(0001) rhombohedral Bi2Se3 surface
functional: DD-RSH-CAM, as a correction to r2SCAN+rVV10
IP (DD-RSH-CAM): 5.86 eV
EA (DD-RSH-CAM): 5.06 eV

(110) CaGe2O5 surface (space group P-1, triclinic)
functional: DD-RSH-CAM, as a correction to r2SCAN
IP (DD-RSH-CAM): 9.18 eV
EA (DD-RSH-CAM): 2.83 eV

(010) orthorhombic MgGeN2 surface
functional: DD-RSH-CAM, as a correction to r2SCAN
IP (DD-RSH-CAM): 6.91 eV
EA (DD-RSH-CAM): 2.05 eV

(100) orthorhombic YLaO3 surface (space group Pnma, orthorhombic)
functional: DD-RSH-CAM, as a correction to r2SCAN+rVV10
remark: about 0.3 eV more on a face of like energy
IP (DD-RSH-CAM): 7.14 eV
EA (DD-RSH-CAM): -0.52 eV